Computed values

GeSi2C2Sn [P3m1] | r²SCAN (remark: doubtful: it includes the strain energy of another functional's geometry) | ΔHf 0.46 eV/atom
Ge3Si5 [Amm2] | PET-OMat-S (machine-learned potential) | ΔHf 0.02 eV/atom
Fe2P-type Pt2Ge | SevenNet-0 (machine-learned potential) | ΔHf -0.36 eV/atom
Cr2GaC MAX phase [P63/mmc] | GGA-PBEsol | ΔHf -0.21 eV/atom